{"formula": "tetragonal TaNbW2", "sg": "P4/mmm", "case": "(110) surface, 6.8 Å film", "xc": "DFT-r2SCAN", "electronic DOS in a window of about ±0.2 eV centered on the Fermi energy [states/eV per atom]": 0.914}
{"formula": "Ir3PtGa4", "sg": "P4/mmm", "case": "(110) surface, 6.2 Å film", "xc": "HISS", "electronic DOS in a window of about ±0.2 eV centered on the Fermi energy [states/eV per atom]": 0.503}
{"formula": "cubic NiSbTe", "sg": "P2_13", "case": "(001) surface, 9.4 Å film", "xc": "DFT (LDA)", "electronic DOS in a window of about ±0.2 eV centered on the Fermi energy [states/eV per atom]": 0.477}
{"formula": "monoclinic Ba3In2Ge4", "sg": "C2/m", "xc": "PBEsol+D3", "electronic DOS in a window of about ±0.2 eV centered on the Fermi energy [states/eV per atom]": 0.148}
{"formula": "Ca2LaY", "sg": "P4mm", "case": "(110) surface, 7.9 Å film", "xc": "vdW-DF-cx", "electronic DOS in a window of about ±0.2 eV centered on the Fermi energy [states/eV per atom]": 1.418}
{"formula": "monoclinic CoPtSi2", "sg": "P2_1", "xc": "DFT-r2SCAN", "electronic DOS in a window of about ±0.2 eV centered on the Fermi energy [states/eV per atom]": 0.368}
{"formula": "tetragonal Zr5Fe4Co", "sg": "P4/mmm", "xc": "DFT-HSE06", "electronic DOS in a window of about ±0.2 eV centered on the Fermi energy [states/eV per atom]": 0.513, "DOS spin polarization near EF [%]": -3.89, "largest single-site spin moment (m_max) [Bohr magnetons]": 2.426}
{"formula": "CoCuSn4", "sg": "R-3m", "case": "(11-20) surface, 6.6 Å film", "xc": "DFT-PBEsol", "electronic DOS in a window of about ±0.2 eV centered on the Fermi energy [states/eV per atom]": 0.774}